Computed values

dimerized Si(100) (2×1) fully covered by OH/H pairs, one per dimer, with the OH groups in line along one side of the row, C atom (in C6H16HfN2; bonded to 3 H and C; one of 2 alike) of the adsorbed product of the step O-H* + O-Hf(NEtMe)3* → (O)2Hf(NEtMe)2* + HNEtMe (earlier: Hf(NEtMe)4 binds at O-H and loses NEtMe as HNEtMe), coverage 0.85 per nm²; PBEsol ΔSCF on r²SCAN+rVV10 geometries (remark: its lab check passed, but had no case like this; the product may have lower forms); C 1s core-level binding energy (CLBE, from the surface's pre-adsorption vacuum level, aligned to one measured peak): 289.39 eV
Mo(110)-(2×1)-O (θ = 1/2, 3-fold hollow sites), C atom (in C2H5; bonded to 3 H and C) of reacted ZnEt2 (split into C2H5Zn (on Mo) and C2H5 (on Mo)), coverage 0.89 per nm²; RPBE ΔSCF on r²SCAN+rVV10 geometries (remark: its lab check passed, but had no case like this; other products may be lower); Fermi-referenced C 1s XPS binding energy calibrated to a single measured peak: 284.15 eV
pristine α-Al₂O₃(0001), C atom (bonded to H, O and 2 C) of intact adsorbed AlMe2(OiPr), coverage 0.73 per nm²; HSE06 ΔSCF on r²SCAN+rVV10 geometries (remark: its lab check passed, but had no case like this; at best metastable, as a reacted form is lower); C 1s core-level binding energy (CLBE, from the surface's pre-adsorption vacuum level, aligned to one measured peak): 292.09 eV
dehydrated amorphous SiO₂ with strained, exposed Si sites and 1.4 free OH/nm², C atom (bonded to 3 H and C) of intact adsorbed MeCHO, coverage 0.69 per nm²; PBEsol ΔSCF on r²SCAN+rVV10 geometries (remark: its lab check passed, but had no case like this; one small patch, and a learned potential made the glass; the surface is metastable, as it has a lower form; at best metastable, as a reacted form is lower; less sure, as electrons probably drifted into a level that the hole pulls down); C 1s core-level binding energy (CLBE, from the surface's pre-adsorption vacuum level, aligned to one measured peak): 291.93 eV
bare Ru(0001), C atom (in C2H6N; bonded to 3 H and N; C-N 1.44 Å) of the adsorbed product of the step Ta(NMe2)5 → Ta(NMe2)4* + NMe2*, coverage 0.99 per nm²; r²SCAN ΔSCF on r²SCAN+rVV10 geometries (remark: its lab check passed, but had no case like this; the product may have lower forms); Fermi-referenced C 1s XPS binding energy calibrated to a single measured peak: 285.52 eV
pristine TiN (100) facet, C atom (bonded to 2 H, C and Ga) of intact adsorbed GaEt3, coverage 0.86 per nm²; r²SCAN ΔSCF on r²SCAN+rVV10 geometries (remark: its lab check passed, but had no case like this; the hole is probably overscreened in this small cell); Fermi-referenced C 1s XPS binding energy calibrated to a single measured peak: 284.79 eV
adsorbate-free Pt (111) facet, C atom (in C5H5Ru; bonded to H, 2 C and Ru; one of 5 alike) of the adsorbed product of the step RuCp2 → Ru(C5H5)* + C5H5*, coverage 0.94 per nm²; r²SCAN ΔSCF on r²SCAN+rVV10 geometries (remark: its lab check passed, but had no case like this; the program warned about the relaxation's electronic state; the product may have lower forms); Fermi-referenced C 1s XPS binding energy calibrated to a single measured peak: 284.41 eV
TaN(100) (cubic, clean, distorted), C atom (in C4F6; bonded to 2 F and 2 C; one of 2 alike) of reacted octafluorocyclobutane (split into C4F6 (on Ta) and 2 × F (on Ta)), coverage 0.65 per nm²; RPBE ΔSCF on r²SCAN+rVV10 geometries (remark: its lab check passed, but had no case like this; the thin slab distorts; the surface is metastable, as it has a lower form; the slab is probably too thin, so it may be 0.4 eV off; other products may be lower); Fermi-referenced C 1s XPS binding energy calibrated to a single measured peak: 290.63 eV
bare monoclinic HfO2(001), C atom (in C2H5O; bonded to 3 H and C) of reacted EtOH (split into C2H5O (on Hf) and H (on O)), coverage 0.95 per nm²; PBEsol ΔSCF on r²SCAN+rVV10 geometries (remark: its lab check passed, but had no case like this; the surface is metastable, as it has a lower form; other products may be lower); C 1s core-level binding energy (CLBE, from the surface's pre-adsorption vacuum level, aligned to one measured peak): 290.28 eV
gaseous (2,4-dimethylpentadienyl)(ethylcyclopentadienyl)ruthenium (Ru(EtCp)(dmpd)), C atom (bonded to 2 H, C and Ru; one of 2 alike), isolated molecule; r²SCAN ΔSCF on r²SCAN+rVV10 geometries (remark: its lab check passed, but lacked some of these elements); carbon 1s ionisation energy referred to the vacuum level and calibrated against one measured line: 289.03 eV; C 1s chemical shift referenced to the carbon atom bonded to 4 H in the free CH₄ molecule: -1.81 eV; initial-state contribution to the carbon 1s chemical shift from carbon with 4 bonded hydrogen neighbours in CH₄ vapour: 0.10 eV; final-state component ΔE_final of the C 1s shift from C bonded to 4 H in CH₄ gas: -1.91 eV
(0001) face of SiC (4H polytype) bearing one OH per uppermost Si atom, surface C atom (bonded to 4 Si; 2.3 Å below the surface's top heavy atom; one of 12 alike); PBEsol ΔSCF on r²SCAN+rVV10 geometries (remark: an idealized termination); carbon 1s ionisation energy referred to the vacuum level and calibrated against one measured line: 287.82 eV; C 1s binding energy shift relative to the substrate peak: -0.05 eV
bare NiAl(110), C atom (bonded to H, O and 2 C) of intact adsorbed iPrOH, coverage 1.08 per nm²; RPBE ΔSCF on r²SCAN+rVV10 geometries (remark: its lab check passed, but had no case like this; the hole is probably overscreened in this small cell); Fermi-referenced C 1s XPS binding energy calibrated to a single measured peak: 286.86 eV
Ir(111), with a quarter layer of O in fcc hollows (2×2), C atom (bonded to H and 2 C, and to Ir of the surface) of intact adsorbed MgCp2, coverage 0.98 per nm²; PBEsol ΔSCF on r²SCAN+rVV10 geometries (remark: its lab check passed, but had no case like this; partly dissociated, with a bond stretched by over 18%); Fermi-referenced C 1s XPS binding energy calibrated to a single measured peak: 283.86 eV
gaseous 1-ethylcyclopentadiene (EtCpH), C atom (bonded to H and 2 C; C-C 1.35 to 1.46 Å; the lower in binding energy of 2 such), isolated molecule; PBEsol ΔSCF on r²SCAN+rVV10 geometries; carbon 1s ionisation energy referred to the vacuum level and calibrated against one measured line: 289.92 eV; C 1s chemical shift referenced to the carbon atom bonded to 4 H in the free CH₄ molecule: -0.92 eV
bare Rh(111), C atom (in C6H14NSi; bonded to H, N and 2 C; one of 2 alike) of reacted SiH3(NiPr2) (split into C6H14NSi (on Rh) and 3 × H (on Rh)), coverage 1.01 per nm²; PBEsol ΔSCF on r²SCAN+rVV10 geometries (remark: its lab check passed, but had no case like this; other products may be lower; the hole is probably overscreened in this small cell; a charge-transfer final state, so the main line may lie higher); Fermi-referenced C 1s XPS binding energy calibrated to a single measured peak: 285.83 eV
gaseous tetrakis(diethylamido)zirconium (Zr(NEt2)4), C atom (bonded to 3 H and C; one of 8 alike), isolated molecule; HSE06 ΔSCF on r²SCAN+rVV10 geometries (remark: its lab check passed, but lacked some of these elements); carbon 1s ionisation energy referred to the vacuum level and calibrated against one measured line: 289.97 eV; C 1s chemical shift referenced to the carbon atom bonded to 4 H in the free CH₄ molecule: -0.87 eV